Computed values

| Compound | Symmetry | Case | Functional | Result |
|---|---|---|---|---|
| Mg3MnAl9Si5 | P-62m | - | PBE | lattice constant a 6.674 angstrom; unit-cell edge length c 7.859 angstrom |
| rock-salt GaN | - | (001) plane strained biaxially by -3% | GFN1-xTB (tight binding) | E_strain 15.89 meV/atom; mean in-plane normal stress in the tension-positive convention -7.993 GPa |
| ordered Rb0.5Li0.5TaO3 | Pmm2, No. 25 | - | LDA | formation energy -2.99 eV per atom |
| Fe2Ni | P-3m1 | - | PBEsol | DOS near E_F (about ±0.2 eV) 0.959 states/eV per atom; ⟨v_F⟩ 3.024 10⁵ m/s; spin polarization P close to the Fermi level -50.55 %; largest atomic spin magnetic moment 2.520 Bohr magnetons |